DFT results

DD-RSH-CAM + a hydrogenic model with r2SCAN's band mass predicts that the point defect Sb<sub>Sn</sub> in rutile SnO<sub>2</sub> (remark: the host's gap may be too wide; this method missed its lab check) has a (+1/0) CTL above the VBM of 4.12 eV and a donor ionization energy (+1/0) of 0.03 eV. As measured, SnO2 (P42/mnm) has a defect level below the conduction band of 35 meV (for Sb, donor). As measured, SnO2 (rutile, P42/mnm) has a defect level below the conduction band of 0.0275 eV (for Sb, donor, donor density 9.4e16 cm-3). r2SCAN + T-matrix and Boltzmann transport gives interstitial Au in 3C-SiC (F-43m) (charge +1, no free-carrier scattering, 1e20 defects/cm³) (remark: this method missed its lab check on dopants that give free carriers; the defect's scattering is probably a little low) a decrease in the lattice contribution to the thermal conductivity at 300 K of 74 % and a thermal resistivity increment ΔW (300 K) of 5.7 m K/kW. scalar-relativistic ωB97M-V gives an isolated pair of neutral O and I atoms (lowest electronic state found, head-on collision, by centre-of-mass energy) (remark: not checked against measurements) a r<sub>min</sub> at 1 eV of 1.506 Å, a r<sub>min</sub> at 3 eV of 1.445 Å, a r<sub>min</sub> at 10 eV of 1.321 Å, a r<sub>min</sub> at 30 eV of 1.156 Å, a r<sub>min</sub> at 100 eV of 0.932 Å and a r<sub>min</sub> at 300 eV of 0.695 Å. r2SCAN+rVV10 predicts that the reaction C2F3O2* + H* → CF3COOH at a full inhibitor layer of CF3COOH (bound by CF3COOH + OH* → C2O2F3* + H2O; 3.6 per nm²) on amorphous Al<sub>2</sub>O<sub>3</sub> with 7.2 OH per 100 Å² of surface (1.11 nm² periodic slab model) (remark: one patch of a glass that a learned potential made; the slab has a lower form) has a net Bader charge of the reacting Al atom at the TS of 2.59 e and a net Bader charge of the reacting H atom at the TS of 0.64 e. r2SCAN+rVV10 gives t-phase Hf<sub>0.5</sub>Zr<sub>0.5</sub>O<sub>2</sub> (space group P42/nmc) with 12.5 cation% Ce (in-plane lattice fixed to the polar phase's (001) plane at 0% biaxial strain, most stable orientation of this phase, one Hf<sub>14</sub>Zr<sub>14</sub>Ce<sub>4</sub>O<sub>64</sub> special quasirandom structure) (remark: not checked against measurements) a mean optical dielectric constant of 5.19. r2SCAN+rVV10 gives rutile-phase TiO<sub>2</sub> with 1 beryllium substituted for titanium and 1 interstitial beryllium for every 8 formula units (energetically most favorable arrangement found, stress-free (P1), referred to the ideal rutile cell with a ≤ b) (remark: not checked against measurements; the rutile cell is partly reconstructed) a cell length a of 4.581 Å, a b-axis lattice constant of 4.665 Å, a c-axis length of 2.916 Å, a cell volume divided by the number of formula units of 31.15 Å^3 and a max(abs(α − 90°), abs(β − 90°), abs(γ − 90°)) of 0.3 deg. RPBE predicts that silicon at the coincidence-lattice interface between the (111) face of Cu and the (0001) face of Ru (areal solute density 1/0.72 nm⁻², commensurate 13:12 surface cells, θ = 16.1°, ε(Ru) = -2.7%, -2.7%) (remark: the same calculation in r2SCAN missed its lab check; an idealized interface, with no sites tried inside the Ru; the conductor would break within itself first) has a solute-induced change in the work of separation per solute atom in the Rice-Wang model, solute on the Cu side after fracture (negative = embrittling) of 0.21 eV. r2SCAN+rVV10 predicts that monoclinic (P21/c) Hf0.5Zr0.5O2 with La on 12.5% of the cation sites, Ge on 6.25% of the cation sites and compensating vacancies on 3.12% of the O sites (stress-free, one quasi-random Hf13Zr13La4Ge2O62 cell) (remark: not checked against measurements) has an energy difference from the polar Pca2_1 phase, E − E(Pca2_1) of 14.9 meV per formula unit. RPBE-D3//r2SCAN+rVV10 predicts that ZrCl4 adsorbed on α-cristobalite SiO2(101) with 2.4 OSiMe3 and 2.4 OH per nm² (coverage 0.61 per nm², intact) (remark: not checked against measurements; distant slab atoms move, so it may depend on the cell's size; one of several forms of this termination) has an E<sub>slab</sub>+ads − E<sub>slab</sub> − E<sub>ads</sub>,free of -0.60 eV. PBEsol on HSE06 geometries predicts that the mean line of the regular O atoms inside the amorphous Al2O3 in a stack of amorphous Al2O3 on bixbyite In2O3(001) (remark: one small model of the interface) has an atom-to-atom standard deviation σ of the O 1s chemical shift (initial state) of 0.43 eV. LAK on r2SCAN geometries predicts that an In atom (neighbours O at 2.02, 2.09, 2.13, 2.24, 2.30 and 2.46 Å; nearest metal Ga at 2.98 Å; 3.12 Å from the defect) at interstitial H (charge 0; as H on metal; nearest metals Zn at 1.8 Å, Ga at 2.0 Å, Zn at 2.7 Å, In at 3.1 Å and Ga at 3.1 Å) in amorphous InGaZnO4 (cooled at 270 K/ps) (remark: a learned potential made the glass; the structure isn't a minimum in HSE06; this form is never the stable one in HSE06) has a s-channel spin population in the atom's projector augmented-wave sphere of -0.001 electrons, an α minus β p-electron population in the atom's PAW sphere of -0.001 electrons and an atomic d spin population ρ<sub>d</sub> within the PAW radius of 0.000 electrons. ωB97X-D3(BJ) gives gaseous AlMe(NMe2)⁺ (singlet, cation of: (dimethylamido)(methyl)aluminium) an Al–C interatomic distance (central atom to ligand) of 1.907 Å, an Al-N internuclear distance of 1.719 Å and a C-Al-N bond angle of 180 deg.